Computed values

crystal & space group & case & functional & remark & calculated band gap [eV] \\
\hline
ZrVSe4 & C2/m & - & HSE06 & - & 0.0 \\
Nb4Rh4Bi3Sb & P-43m & - & PBEsol & - & 0.0 \\
In$_{4}$AlPAs$_{4}$ & Imm2, #44 & - & MS-PBEl & - & 0.5 \\
Mo$_{7}$Ge & Pm$\bar{3}$, #200 & - & OFR2 & - & 0.0 \\
GeSi$_{2}$ & I$\bar{4}$m2, #119 & -2.4% uniaxial deformation along [001] & LDA & doubtful: the gap is so narrow that the bands may be crossed or inverted & 0.1 \\
KRbTe & F$\bar{4}$3m, #216 & - & LMBJ & - & 3.8 \\
PdCuSi$_{2}$ & P4/mmm, #123 & - & HSE06 & - & 0.0 \\
CuLuSe$_{2}$ & P3m1, #156 & in the CuGaSe$_{2}$ lattice & HSE06 & - & 1.2 \\